Simulation summary

| formula | symmetry | case | method | IP [eV] |
|---|---|---|---|---|
| γ-InSe | - | atomically thin sheet, number of layers: 1 | LDA | 6.2 |
| Zn<sub>5</sub>Se<sub>2</sub>Te<sub>3</sub>(11-20) slab | R3m | d<sub>slab</sub> = 4.3 Å | WC | 5.6 |
| Cd<sub>2</sub>ZnS<sub>2</sub>Se(100) slab | I-4m2 | d<sub>slab</sub> = 6.1 Å | PBE+D3 | 5.6 |
| CdSe | - | (10-10) thin film, ca. 11 Å thick, outermost selenium exchanged for sulfur | HSE03 | 6.2 |